DFT results

When rhombohedral Ca2La2Rh3 [R-3m] is calculated with r²SCAN, the bulk modulus is 60 GPa.